DFT results

| Compound | Space group | Case | Theory | Remark | Result |
|---|---|---|---|---|---|
| scandium trialuminide | Pm3̄m | free-standing (111) slab, 4.95 nm thick,, 21 atomic layers, 300 K, current along [10-1] | PBEsol on rescaled r2SCAN geometries | not checked against measurements | ballistic conductance per width 26.2 G₀/nm; ballistic conductance per cross-sectional area 0.412 ×10¹⁵ S/m²; ratio to the bulk's ballistic conductance per area 0.714; ratio to the bulk's conductivity (at the same constant relaxation time) 0.531 |
| α-quartz silica | P3₂21 | C_{O}–C_{O} pair, charge +1, spin 1/2, about C1 symmetry, nucleus: O with 2 Si at 1.57 to 1.64 Å, 2.98 Å from the atom with the most spin | HSE06 hybrid DFT | this charge is never the stable one | principal ¹⁷O hyperfine value (smallest in size) 2.10 MHz; principal ¹⁷O hyperfine value (middle in size) 2.51 MHz; principal ¹⁷O hyperfine value (largest in size) -16.1 MHz; core-polarization part of the isotropic ¹⁷O hyperfine coupling 4.67 MHz |
| gaseous AsO | - | name: arsenic monoxide | ωB97M-V//ωB97X-D3(BJ) | - | As 4p share of the orbital emptied by vertical ionization 74 %; O 2p share of the orbital emptied by vertical ionization 24 %; root-mean-square radius of the orbital emptied by vertical ionization 1.6 Å |
| the first transition state in the aqueous cleavage of the Si-O bond of Si(OH)2(O⁻)-OSiH3 (a cluster model of SiO2 in an alkali) by H3PO4 | - | 3 further explicit waters, etchant at 1 mol/L, associative path; at this point: Si-O forms | ωB97M-V/SMD//B3LYP-D4 | - | Si-O Wiberg bond order (bond to the leaving group) 0.62; intrinsic atomic orbital charge on the central Si 1.88 e; intrinsic atomic orbital charge on the leaving O -1.04 e; Si-O Wiberg bond order (forming bond) 0.26 |
| gas-phase ion-pair formation e⁻ + InCl2(StBu) → InCl(StBu)⁺ + Cl⁻ + e⁻ | - | - | ωB97M-V//ωB97X-D3(BJ) | not checked against measurements | thermochemical threshold energy at 0 K 7.30 eV |
| beta-gallium(III) oxide | C2/m | C_{O}–Ti_{Ga} pair, in its lowest form at each charge | r2SCAN meta-GGA | the pair may not be bound; its two charges lie on unlike sites or axes; not checked against measurements | transition level above valence band (+3/+1) 1.02 eV; pressure coefficient of the transition level's height above the valence band (+3/+1) -6 meV/GPa; pressure coefficient of the transition level's depth below the conduction band (+3/+1) 51 meV/GPa |
| reduced-density amorphous InGaZnO₄ (ρ = 5.53 g cm⁻³) | - | In atom (bonded to 6 O; 2.57 Å from the defect) at interstitial H (charge +1; as a hydroxyl; nearest metals In at 2.6 Å, In at 2.6 Å, Zn at 2.8 Å, Ga at 3.0 Å and Ga at 3.0 Å) | r2SCAN meta-GGA | such values missed their lab check, which had only other elements; a learned potential made the glass | quadrupole coupling C_Q of ¹¹⁵In -109 MHz; field-gradient asymmetry η 0.73 |
| cubic diamond (carbon) | - | Se_{C} center, neutral, 1e20 defects/cm³ | r2SCAN + T-matrix and Boltzmann transport | this method missed its lab check | mean phonon-defect scattering rate from the force-constant change alone (4 THz) 4.5 ns⁻¹; mean phonon-defect scattering rate from the force-constant change alone (6 THz) 40 ns⁻¹; mean phonon-defect scattering rate from the force-constant change alone (8 THz) 290 ns⁻¹; mean phonon-defect scattering rate from the force-constant change alone (12 THz) 200 ns⁻¹; mean phonon-defect scattering rate from the force-constant change alone (16 THz) 120 ns⁻¹; mean phonon-defect scattering rate from the force-constant change alone (24 THz) 120 ns⁻¹ |
| HfO₂ in the tetragonal P42/nmc structure with In replacing 6.25% of the cations, charge-balanced by vacancies on 1.56% of the O sites | - | clamped to the polar phase's (001) plane at 0% biaxial strain, in its own lowest orientation, one quasi-random Hf30In2O63 cell | DFT-LDA | the same calculation in r2SCAN+rVV10 missed its lab check; the tetragonal cell is distorted, and is tetragonal only on average | mean static permittivity (at fixed strain) 29.6; static permittivity normal to the film (at fixed strain, with its fourfold axis in the film's plane) 34.5; lowest principal static permittivity (at fixed strain) 19.9; middle principal static permittivity (at fixed strain) 33.9; highest principal static permittivity (at fixed strain) 35.2 |
| Al₅W | P6₃22 | Nᵢ center | PBEsol + defect scattering theory | not checked against measurements; only the initial slope, as a whole at.% may add far less | residual resistivity in the dilute limit (averaged over directions) 12.9 μΩ cm per at.% |
| the Σ13 (320)[001] symmetric tilt grain boundary in fcc Ag | - | - | DFT (PBEsol) | not checked against measurements | work of separation 1.91 J/m² |
| adsorbed CHCHCHC on Pt(111) | - | - | rev-vdW-DF2 | - | shortest bond from adsorbate C to surface Pt 1.97 Å; longest C-C bond length within the adsorbate 1.45 Å; longest C-H bond length within the adsorbate 1.10 Å |
| bilayer of PtSSe (S-Pt-Se from the bottom) on H-MoTe2 sliding from AbA BcA to AbA CaB stacking | - | sites lettered from the bottom, anions in capitals, strained to a common lattice | DFT-LDA | not checked against measurements | peak interlayer shear stress (out of AbA BcA stacking) 1186 MPa |
| Al monomer at a B step, the kind with triangular microfacets, on Al(111) | - | - | r2SCAN+rVV10 | this method missed its lab check on barriers | hopping barrier on the upper terrace 0.100 eV; hopping barrier along the step's foot 0.456 eV; barrier for descending the step by a hop, from its upper edge 0.165 eV; Ehrlich-Schwoebel barrier by a hop (descent saddle less terrace saddle) 0.196 eV; barrier for descending the step by exchange, from its upper edge 0.045 eV; Ehrlich-Schwoebel barrier by exchange (descent saddle less terrace saddle) 0.076 eV |
| the gas-phase dissociative electron attachment e⁻ + SiF(NMe2) → SiF⁻ + NMe2 | - | - | ωB97M-V//ωB97X-D3(BJ) | not checked against measurements | thermochemical threshold energy at 0 K 3.47 eV |
| rutile cell of 8 TiO₂ formula units in which tin replaces 1 of the titanium atoms | - | (110) film clamped to the lattice of SnO2, space group Cm | DFT (PBEsol) | not checked against measurements | strain energy relative to the stress-free cell 216.1 meV per formula unit; mean in-plane stress (positive if tensile) 14.2 GPa; strain imposed on the film's plane through the basal lattice constant (positive if tensile) 3.17 %; strain imposed on the film's plane through lattice constant c (positive if tensile) 7.99 % |
| Mo-site Nb in free-standing 2H-MoS₂ single layer | - | - | rev-vdW-DF2 | a lower bound, as the guest's own compounds aren't counted; not checked against measurements | formation energy when neutral (Mo-rich, with Nb from bcc Nb) -0.22 eV; formation energy when neutral (S-rich, with Nb from bcc Nb) -2.89 eV |
| silicon-doped germanium (Fd-3m) with a substitutional dopant concentration of 6.8×10²⁰ cm⁻³ (1.56 at.%) | - | periodic array of neutral dopants, at the undoped r2SCAN lattice, no spin-orbit coupling, conduction band edge taken at L | HSE06 on r2SCAN geometries | not checked against measurements | band velocity relative to the undoped band's (corrected for the array's band folding, conduction band, at the level that one electron per dopant would reach) 0.99; spectral weight kept by the unfolded band (conduction band, at the level that one electron per dopant would reach) 99 %; share of the band on Si (conduction band, at the level that one electron per dopant would reach) 1.1 %; share of the band on the replaced atom before doping (conduction band, at the level that one electron per dopant would reach) 1.6 % |
| AlCl3 adsorbed on bare CoSi2(111), ending in a Si-Co-Si trilayer | - | coverage 0.91 per nm², intact | r2SCAN+rVV10 | not checked against measurements | adsorption energy (against half a free Al2Cl6 molecule) -1.10 eV |
| antipolar orthorhombic (Pbca) ZrO₂ doped with 3.12 cat.% Sr, charge-compensated by oxygen vacancies on 1.56% of the O sites | - | stress-free, one quasi-random Zr31SrO63 cell | r2SCAN meta-GGA | not checked against measurements | energy relative to the polar Pca21 phase -10.1 meV per formula unit |
| a Si vacancy near the interface of nitrided SiO2 on 4H-SiC(11-20) | - | 2.2 Å into the 4H-SiC from interface 1 | HSE06 hybrid DFT | one site in one model; the defect moves or rebonds away from this site; includes a wider rearrangement of the stack; this method missed its lab check | transition level above valence band of 4H-SiC (+2/+1) 1.22 eV; transition level above valence band of 4H-SiC (+1/0) 1.76 eV; transition level above valence band of 4H-SiC (0/-2) 2.34 eV |
| gallium arsenide | - | Oᵢ center, charge -2, atom: Ga with 1 O at 2.06 Å and 4 As at 2.45 to 2.70 Å, 2.1 Å from the defect | PBEsol ΔSCF on r2SCAN geometries | such values missed their lab check, which had only other elements; one k-point can split like atoms by about 0.3 eV | core-level Ga 2p binding-energy shift (relative to the perfect crystal) -0.73 eV |
| aluminum nitride | - | Nᵢ center, charge +2, spin 1/2, about C1 symmetry, nucleus: Al with 4 N at 1.82 to 1.93 Å, 1.93 Å from the atom with the most spin | DD-PBE0 on HSE06 geometries | - | quadrupole coupling eQVzz/h of ²⁷Al 21.2 MHz; net spin on the atom (in its Voronoi cell) 0.009 electrons |
| cubic boron nitride | - | Ti_{B} center, charge +1 | HSE06 (partly with r2SCAN force constants) + T-matrix | not checked against measurements; the defect's scattering is probably a little low; a weak resonance can come from the cell's size; from a small supercell, whose images affect the defect strongly | resonant phonon-scattering frequency 6.6 THz |
| amorphous In-Ga oxide (In:Ga = 1:1) | - | O atom (bonded to 1 In and 3 Ga; 3.93 Å from the defect) at interstitial H (charge -1; as a hydroxyl; nearest metals Ga at 2.5 Å, In at 2.6 Å, Ga at 2.8 Å, In at 3.2 Å and In at 3.3 Å) | r2SCAN meta-GGA | not checked against measurements; a learned potential made the glass; metals trap two of the electrons, and in HSE06 such forms are almost never as stable as charge +1; without the cell's charged background, about 0.2 eV higher per unit of positive charge; with the core hole its sign may differ | initial-state O 1s binding-energy shift (relative to its element's mean in the defect-free film) -0.19 eV; initial-state O 1s binding-energy shift (relative to the same atom without the defect) 0.07 eV |
| Si(100)-(2×1), with one Br on each dimer atom | - | etch step Br2(g) → Br (near the surface, with no covalent bond to it) + Br (on its neighbour Si), with none of the surface's bonds parted, where Br isn't free, but shares its unpaired electron with Br, 2.9 Å away (the first reaction of Br2 near the Si-Si back bond of (*Si)2(*SiBr)SiBr), 1.18 nm² cell | r2SCAN+rVV10 | a structure isn't fully relaxed; the saddle may be that of another motion | Br-Br distance at the transition state (a bond that the reaction breaks) 3.44 Å; lower bound on the transition state's imaginary frequency 47 cm-1 |
| germanium | - | C_{Ge}–N_{Ge} pair, at the measured lattice, charge -3, atom: N with 1 C at 1.24 Å and 1 Ge at 1.87 Å, part of the defect | HSE06 ΔSCF on r2SCAN geometries | such values missed their lab check; one k-point can split like atoms by about 0.3 eV | core-level N 1s binding-energy shift (relative to N on Ge's site at charge -1) 0.15 eV |
| HfSiO4 | I41/amd | B on Si's site, charge -1, D2d symmetry, local vibrational mode: the 3rd highest of 3, mostly of atoms other than the defect's B, in a phonon gap | RPBE at r2SCAN's lattice | its lab check passed, but had no case like this | harmonic wavenumber 746 cm-1 |
| bixbyite indium(III) oxide | - | V_{In} center, charge +2, spin 3/2, on the In site with 6 O at a mean 2.19 Å, about C2 symmetry, nucleus: In with 6 O at 2.13 to 2.23 Å, 2.18 Å from the atom with the most spin, mean of 2 alike | DD-PBE0 on HSE06 geometries | a lower, rearranged state exists; the state is in doubt; the ground state is unsure; the isotropic part lacks core polarization | isotropic ¹¹⁵In hyperfine coupling a -29.7 MHz; axial ¹¹⁵In hyperfine coupling b (A∥ = a + 2b) -0.66 MHz |
| a-InGaZnO (In:Ga:Zn = 4:1:1) | - | O atom (bonded to 3 In and 1 Ga; 3.82 Å from the defect) at interstitial H (charge -1; as a hydroxyl; nearest metals In at 2.3 Å, Zn at 2.4 Å, In at 2.6 Å, In at 2.7 Å and In at 3.4 Å) | LAK on r2SCAN geometries | such values missed their lab check; a learned potential made the glass; it may ionize in a larger cell; metals trap two of the electrons, and in HSE06 such forms are almost never as stable as charge +1; includes a lasting rearrangement of the glass | quadrupole coupling C_Q of ¹⁷O 2.51 MHz |
| CH₂N* → CH₂* + N* on the Al-terminated Al₃Ta(110) surface | - | - | harmonic transition-state theory on RPBE//rev-vdW-DF2 | - | log10 of the forward rate constant in s⁻¹ (200 °C) 0.9; log10 of the forward rate constant in s⁻¹ (300 °C) 3.0; log10 of the forward rate constant in s⁻¹ (400 °C) 4.6; log10 of the backward rate constant in s⁻¹ (300 °C, per site at unit coverages) 0.4 |
| reaction Rh(C2H4)2Cp(g) + 25/2 N2O(g) → Rh(s) + 2 C2H4(g) + 5 CO2(g) + 25/2 N2(g) + 5/2 H2O(g) | - | - | RPBE//rev-vdW-DF2 | this method missed its lab check, putting depositions too far uphill | electronic reaction energy -30.85 eV; reaction free energy with each gas at 1 bar (200 °C) -37.58 eV; reaction free energy with each gas at 1 bar (300 °C) -38.85 eV; reaction free energy with each gas at 1 bar (400 °C) -40.14 eV |